DFT results

HfZr2GeO8 (No. 10) by RPBE (remark: doubtful) -> hole mass (harmonic mean over directions) 0.923 m_e